Calculated properties

breaking of the Si-N bond in a cluster model of SiCN, SiF3-N(CH3)SiH3, on reaction with H3PO4 in the aqueous phase, 3 further explicit waters, etchant at 1 mol/L, an alternative to the lowest path found, associative path / ωB97M-V/SMD//B3LYP-D4 (remark: this method missed its lab check; rough, as a constrained structure stands in for a saddle; ωB97M-V's Si-N barriers are far below those from measured etch rates) / Gibbs energy barrier at 25 °C (largest rise from the reactants or any minimum reached first): 50.0 kJ/mol
breaking of the Al-P bond in a cluster model of AlP, Al(OH)2(H2O)-PH2, on reaction with H3PO4 in the aqueous phase, 3 further explicit waters, etchant at 1 mol/L, a path on which the metal first binds the new group / r²SCAN-D4/SMD//B3LYP-D4 (remark: this method missed its lab check; the metal has fewer neighbors than in many solids, so may react far more easily than its film; the metal may hold too few waters; ωB97M-V's barriers on metals are below measured ones) / Gibbs energy barrier at 25 °C (largest rise from the reactants or any minimum reached first): 20.4 kJ/mol / log10 of the Eyring rate per bond in s⁻¹ (25 °C, 1 mol/L of etchant): 9.2
the aqueous cleavage of the Si-N bond of SiF3-N(SiH3)2 (a cluster model of silicon nitride) by OH⁻, 4 further explicit waters, etchant at 1 mol/L, an alternative to the lowest path found, associative path / ωB97M-V/SMD//B3LYP-D4 (remark: this method missed its lab check; rough, as a constrained structure stands in for a saddle; ωB97M-V's Si-N barriers are far below those from measured etch rates) / Gibbs energy barrier at 25 °C (largest rise from the reactants or any minimum reached first): 81.9 kJ/mol
the aqueous cleavage of the Si-H bond of Si(SiH3)(OH)2-H (a cluster model of silicon) by HF with H3O⁺, 3 further explicit waters, etchant at 1 mol/L, its parts already together, associative path / ωB97M-V/C-PCM//B3LYP-D4 (remark: this method missed its lab check) / Gibbs energy barrier at 25 °C (largest rise from the reactants or any minimum reached first): 74.8 kJ/mol / log10 of the Eyring rate per bond in s⁻¹ (25 °C, 1 mol/L of preassociated etchant): -0.3
breaking of the Zr-O bond in a cluster model of ZrO2, Zr(OH)3-OZr(OH)3, on reaction with OH⁻ in the aqueous phase, 4 further explicit waters, etchant at 1 mol/L, hydrolysis / PBE0-D3(BJ)/SMD//B3LYP-D4 (remark: this method missed its lab check; the metal has fewer neighbors than in many solids, so may react far more easily than its film; the metal may hold too few waters; ωB97M-V's barriers on metals are below measured ones; forms with a further bridge, which can be much lower, were left out) / Gibbs energy barrier at 25 °C (largest rise from the reactants or any minimum reached first): 36.8 kJ/mol / log10 of the Eyring rate per bond in s⁻¹ (25 °C, 1 mol/L of etchant): 6.3
Si–Si bond rupture in aqueous medium with HF2⁻ as the etching species (silicon represented by the cluster SiH2(SiH3)–SiH3), no further explicit waters, etchant at 1 mol/L, associative path / PBE0-D3(BJ)/SMD//B3LYP-D4 (remark: this method missed its lab check; with so few waters the barrier may be far off) / Gibbs energy barrier at 25 °C (largest rise from the reactants or any minimum reached first): 83.4 kJ/mol / log10 of the Eyring rate per bond in s⁻¹ (25 °C, 1 mol/L of etchant): -1.8
GeH2(OH)-SiH3 + ClO⁻ reaction in aqueous solution (Ge–Si bond oxidation, SiGe cluster model), 3 further explicit waters, etchant at 1 mol/L, multistep oxidation / ωB97M-V/C-PCM//B3LYP-D4 (remark: this method missed its lab check; only the oxidant's O transfer was searched, and its Cl transfer may be much faster; ωB97M-V's barriers for Ge and SiGe are far above those from measured etch rates) / Gibbs energy barrier at 25 °C (largest rise from the reactants or any minimum reached first): 39.0 kJ/mol / log10 of the Eyring rate per bond in s⁻¹ (25 °C, 1 mol/L of etchant): 6.0
breaking of the Ge-Si bond in a cluster model of SiGe, GeH2(SiH3)-SiH3, on reaction with HF2⁻ in the aqueous phase, 4 further explicit waters, etchant at 1 mol/L, direct path with no adduct / ωB97M-V/SMD//B3LYP-D4 (remark: this method missed its lab check; ωB97M-V's barriers for Ge and SiGe are far above those from measured etch rates) / Gibbs energy barrier at 25 °C (largest rise from the reactants or any minimum reached first): 155.4 kJ/mol / log10 of the Eyring rate per bond in s⁻¹ (25 °C, 1 mol/L of etchant): -14.4 / log10 of the second-order Eyring rate constant per bond in L mol⁻¹ s⁻¹ (25 °C, dilute limit): -14.4
aqueous Ge-H bond oxidation of GeH3-H by H2O2 (with NH3), 3 further explicit waters, etchant at 1 mol/L, its parts already together, one-step oxidation / DLPNO-CCSD(T)/CBS//B3LYP-D4 plus ωB97M-V/SMD solvation (remark: this method missed its lab check; B3LYP-D4 and ωB97M-V disagree, so the saddle may be misplaced; ωB97M-V's barriers for Ge and SiGe are far above those from measured etch rates) / Gibbs energy barrier at 25 °C (largest rise from the reactants or any minimum reached first): 141.8 kJ/mol / log10 of the Eyring rate per bond in s⁻¹ (25 °C, 1 mol/L of preassociated etchant): -12.0
aqueous-phase silicon–oxygen bond scission by H2PO4⁻ in silicon oxynitride modeled as the Si(NH2)(OH)2-OSiH3 cluster, 3 further explicit waters, etchant at 1 mol/L, associative path / ωB97M-V/C-PCM//B3LYP-D4 (remark: this method missed its lab check; probably overstates the barrier, as another protonated group would leave first) / Gibbs energy barrier at 25 °C (largest rise from the reactants or any minimum reached first): 77.9 kJ/mol / log10 of the Eyring rate per bond in s⁻¹ (25 °C, 1 mol/L of etchant): -0.9
HF/H3O⁺ attack on the Si-N bond of SiF2-NH in the cyclic Si3N4 model cluster SiF2NH(SiH2NH) in aqueous solution, 3 further explicit waters, etchant at 1 mol/L, its parts already together, associative path / DLPNO-CCSD(T)/CBS//B3LYP-D4 plus ωB97M-V/SMD solvation (remark: this method missed its lab check; rough, as its top isn't a saddle; ωB97M-V's Si-N barriers are far below those from measured etch rates) / Gibbs energy barrier at 25 °C (largest rise from the reactants or any minimum reached first): 27.2 kJ/mol / log10 of the Eyring rate per bond in s⁻¹ (25 °C, 1 mol/L of preassociated etchant): 8.0
breaking of the Ga-O bond in a cluster model of Ga2O3, GaCl2(H2O)-OGa(OH)2(H2O), on reaction with HF2⁻ in the aqueous phase, 3 further explicit waters, etchant at 1 mol/L, a path on which the metal first binds the new group / PBE0-D3(BJ)/SMD//B3LYP-D4 (remark: this method missed its lab check; another path, with a much lower barrier, may be taken instead; the metal has fewer neighbors than in many solids, so may react far more easily than its film; the metal may hold too few waters; ωB97M-V's barriers on metals are below measured ones; forms with a further bridge, which can be much lower, were left out) / Gibbs energy barrier at 25 °C (largest rise from the reactants or any minimum reached first): 36.1 kJ/mol / log10 of the Eyring rate per bond in s⁻¹ (25 °C, 1 mol/L of etchant): 6.5